Formula	Symmetry	Functional	Result
PbP	R-3m	vdW-DF-C09	mean atomic volume 29 Å³/atom
Ir7Ga3	C2/m	hybrid DFT (HSE06)	computed E_gap 0.0 eV